Computed values

C diffusion along the Σ7 (21-30)[0001] symmetric tilt grain boundary in hcp Ru / PBEsol (remark: the same calculation in r2SCAN missed its lab check) / activation energy for migration of interstitial C along [0001]: 0.79 eV / activation energy for migration of interstitial C along [4-510]: 1.94 eV
O interstitial near the amorphous Al2O3/amorphous SiO2 interface, 0.7 Å into the amorphous SiO2 from interface 2, bonded to 1 Al + 1 Si at charge +1, bonded to 1 Al + 1 Si at charge -2, Fermi level at the VBM of amorphous Al2O3, against O2 molecules / HSE06 (remark: one site in one model; the defect moves or rebonds away from this site; not checked against measurements) / E_form(q = +1): 0.91 eV
h-boron nitride, C_B-Be_B associate, at the measured lattice, charge -1, spin 1/2, about Cs symmetry, nucleus: N with 1 C at 1.42 Å and 2 B at 1.44 to 1.48 Å, 1.42 Å from the atom with the most spin / HSE06 / p-orbital spin population in the atom's PAW sphere: -0.014 electrons
bare Ta(110) surface, O atom (bonded to 3 Ta of the surface) of reacted N2O (split into N2 (on Ta) and O (on Ta)), θ = 0.81 nm⁻² / RPBE ΔSCF on r²SCAN+rVV10 geometries (remark: other products may be lower) / O 1s binding energy (referenced to the Fermi level, calibrated to one measured line): 530.67 eV
RuAl (ruthenium aluminide) [Pm-3m], random substitution of aluminum by rhenium, c = 2.8/100 per lattice site, or 6% relative to Al sites only / LDA on PBEsol geometries / N(E_F): 0.72 states/(eV atom)
wurtzite gallium nitride, Re_Ga, charge +1, spin 1/2, about Cs symmetry, nucleus: Ga with 4 N at 1.94 to 1.98 Å, 3.28 Å from the atom with the most spin, mean of 2 alike / PBEsol on HSE06 geometries (remark: the isotropic part lacks core polarization) / ⁶⁹Ga isotropic hyperfine coupling: 48.8 MHz / dipolar hyperfine coupling T(⁶⁹Ga) (A∥ = A_iso + 2T): 3.88 MHz
PtAl2 (platinum dialuminide) [Fm-3m], sulfur trapped by the aluminum vacancy, S with 4 Pt and 6 Al neighbors / r2SCAN / Bader charge on S: -0.57 e / volume of the S atom's Bader basin: 19.0 Å3
the transition state of the gas-phase protolysis MoOCl4 + CH3SH → MoO(CH3S)Cl3 + HCl, singlet path / ωB97X-D3(BJ) / bond-breaking Mo···Cl distance: 2.76 Å / Mo–Cl Mayer BO (bond being broken): 0.49 / bond-breaking H···S distance: 1.60 Å / H–S Mayer BO (bond being broken): 0.47 / length of the forming Mo–S bond: 2.51 Å / Mayer bond order of the forming Mo-S bond: 0.80
bare InP(110), band of the In-Cl stretch of Cl bonded to In (one mode per cell) at the reacting site after the step HfCl4 → HfCl3* + Cl*, A_cell = 1.5 nm² / r²SCAN+rVV10 (remark: noisy force constants; the product may have lower forms) / harmonic wavenumber: 322 1/cm
H-terminated Si(100)-(2×1) with one H per dimer atom, reaction Si-H* + Ni(iPr-amd)2 → Si-Ni(iPr-amd)* + HiPr-amd (ligand exchange on a hydrogen-ended surface; iPr-amd = N,N'-diisopropylacetamidinato), lateral cell area of 1.18 nm² / r²SCAN+rVV10 (remark: crowded by its periodic images) / zero-point energy correction to the activation energy from the adsorbed state: -0.08 eV / ΔZPE of the transition state relative to the separated reactants: -0.06 eV
V2N (divanadium nitride) [P-31m], vacancy-mediated Pt diffusion, at a V lattice site with a paired V vacancy, rich limits bounded by the pure elements or by spontaneously forming vacancies, no competing compounds included / r2SCAN (remark: this method missed its lab check; diffusion in real samples may be far faster) / activation energy of diffusion with equilibrium vacancies, V-rich: 4.82 eV / activation energy of diffusion with equilibrium vacancies, N-rich: 3.17 eV
rock-salt lead selenide, Bi_Se, chemical potentials referenced to the elemental phases / rev-vdW-DF2 with HSE06 band edges (remark: not checked against measurements) / defect formation energy with E_F halfway between the VBM and CBM: 1.94 eV / stable charge state q at midgap E_F: -1 e
amorphous SiO2 with 4.1 Si-CH3 per nm², one impact of a neutral 25 eV Xe atom, incident along the normal, aimed at a point 0.1 Å from the highest Si atom, on a line that passes 1.28 Å from H 1.7 Å above the top and 1.40 Å from C 0.8 Å above the top, slab at 0 K / r²SCAN molecular dynamics (remark: one trajectory, not a mean; a learned potential made the glass) / largest depth attained by Xe along the inward normal from the uppermost host atom (negative above it): -0.50 Å / distance of closest approach between the projectile and any C atom: 2.57 Å / distance of closest approach between the projectile and any H atom: 2.22 Å / distance of closest approach between the projectile and any O atom: 2.12 Å / distance of closest approach between the projectile and any Si atom: 2.02 Å
4H-silicon carbide, V_C-Cl_C associate, polytype 4H, defect charge +3, on two C sites with C–Si distances of 1.89 Å (×4) and 1.88–1.90 Å (×4), respectively / r2SCAN (remark: the vacancy's electrons may be shared out unevenly) / q_Bader(Si) at 3.4 Å from the defect centre (mean of 2 atoms, higher-valued of 2 distinct sets there): 2.72 e / C Bader charge averaged over 2 atoms located 3.4 Å from the center of the defect: -2.66 e / Q_C (Bader, single atom at r = 3.5 Å from the defect centre): -2.72 e / C Bader charge averaged over 2 atoms located 4.0 Å from the center of the defect: -2.69 e / Q_C (Bader, single atom at r = 4.5 Å from the defect centre): -2.68 e
amorphous In-Ga-Zn-O (In:Ga:Zn = 2:1:2), In atom (bonded to 5 O; to 6 O without the defect; 3.53 Å from the defect) at interstitial H (charge +1; as a hydroxyl; nearest metals Zn at 2.5 Å, In at 2.7 Å, Zn at 2.7 Å, In at 2.8 Å and In at 3.5 Å) / HSE06 on r²SCAN geometries (remark: such values missed their lab check, which had only other elements; a learned potential made the glass; includes a lasting rearrangement of the glass; the sign means little, as η is near 1) / quadrupole coupling constant C_Q of ¹¹⁵In: 357 MHz
gas-phase protolysis of (cyclopentadienyl)(1,5-cyclooctadiene)iridium, Ir(cod)Cp + N2H4 → Ir(NH2NH)(cod) + CpH, cod: 1,5-cyclooctadiene / transition-state theory with Eckart tunneling on ωB97M-V//ωB97X-D3(BJ) (remark: this method missed its lab check on rates) / log10 of the bimolecular rate constant in cm³/(molecule·s) at 100 °C (high-pressure limit): -34.9 / log10 of the bimolecular rate constant in cm³/(molecule·s) at 200 °C (high-pressure limit): -30.7 / log10 of the bimolecular rate constant in cm³/(molecule·s) at 300 °C (high-pressure limit): -27.9 / log10 of the bimolecular rate constant in cm³/(molecule·s) at 400 °C (high-pressure limit): -25.9